First-principles data

Te8S [C2] by PBEsol -> atomic volume 30.7 Å³ per atom
Hf5SiN8 [I-4] by PBE -> atomic volume 13.0 Å³ per atom
epsilon-FeSi [P213], at 12 GPa by PET-OMAD-S (machine-learned potential) -> atomic volume 10.1 Å³ per atom
WTi3Si4 [Pmm2], +0.5% biaxial strain in the (010) plane by PBEsol -> atomic volume 14.6 Å³ per atom